Calculated properties

Q: What does DFT-r2SCAN give for CaCu5-type YCo5?
A: The theoretical density is 7.71 g/cm^3.
As measured, it has a density of 7.69 g/cm³ (hexagonal).

Q: What does DFT-r2SCAN give for CaCuGaGe2 (I-4m2)?
A: The theoretical density is 5.65 g/cm^3.

Task: estimate the DFT-r2SCAN result for La2Pd3Ga4Ge (P-4m2).
Answer: theoretical density 7.97 g/cm^3

Task: estimate the DFT-r2SCAN result for La2Zn4In3Al (P-4m2).
Answer: theoretical density 6.84 g/cm^3

Q: What does DFT-r2SCAN give for 6H-Ba3NdRu2O9?
A: The theoretical density is 6.55 g/cm^3.

Task: estimate the r²SCAN+rVV10 result for La6NiTe2 (P-62m).
Answer: theoretical density 7.00 g/cm^3

Q: What does DFT-r2SCAN give for Gd3Co11B4 (P6/mmm)?
A: The theoretical density is 9.01 g/cm^3.

Q: What does DFT-r2SCAN give for NbRh (Pmma)?
A: The theoretical density is 10.3 g/cm^3.

Task: estimate the DFT-r2SCAN result for Ba(IO3)2·H2O (C2/c).
Answer: theoretical density 4.66 g/cm^3
Experiment gives Ba(IO3)2·H2O (C2/c) a density of 4.657 g/cm³.

Task: estimate the r²SCAN+rVV10 result for SrCuBiSb (P4/nmm).
Answer: theoretical density 7.43 g/cm^3

Task: estimate the DFT-r2SCAN result for Ag2Cr2SnS6 (C2/m).
Answer: theoretical density 4.26 g/cm^3

Q: What does DFT-r2SCAN give for Bi2(SO4)3 (R-3)?
A: The theoretical density is 4.07 g/cm^3.
As measured, Bi2(SO4)3 (phase not stated) has a density of 5.08 g/cm³.

Q: What does DFT-r2SCAN give for UIr2Ge2 (P4/nmm)?
A: The theoretical density is 14.2 g/cm^3.

Task: estimate the DFT-r2SCAN result for Ca3CrN4 (Pmn21) (remark: elastically unstable).
Answer: theoretical density 3.06 g/cm^3

Q: What does r²SCAN+U give for FeV3O8 (C2)?
A: The theoretical density is 2.07 g/cm^3.

Task: estimate the DFT-r2SCAN result for Zr2CrPt (P4/mmm).
Answer: theoretical density 10 g/cm^3

Task: estimate the r²SCAN+rVV10 result for Ga2SbS4 (I4/m).
Answer: theoretical density 3.96 g/cm^3

Task: estimate the DFT-r2SCAN result for TiNi2Cu2 (Immm).
Answer: theoretical density 8.14 g/cm^3

Task: estimate the DFT-r2SCAN result for La2Au4GaSn3 (P-4m2).
Answer: theoretical density 10.5 g/cm^3

Task: estimate the DFT-r2SCAN result for La2Pt3AlGe4 (P-4m2).
Answer: theoretical density 10 g/cm^3

Q: What does DFT-r2SCAN give for Sc2Pd6Ga (R-3m)?
A: The theoretical density is 8.76 g/cm^3.

Task: estimate the r²SCAN+rVV10 result for AgIn3Te4 (P-4m2).
Answer: theoretical density 5.36 g/cm^3

Task: estimate the DFT-r2SCAN result for Ba2Pt4Ge3Bi (P-4m2).
Answer: theoretical density 11.1 g/cm^3

Q: What does DFT-r2SCAN give for Y3BiO6 (Cmc21)?
A: The theoretical density is 6.57 g/cm^3.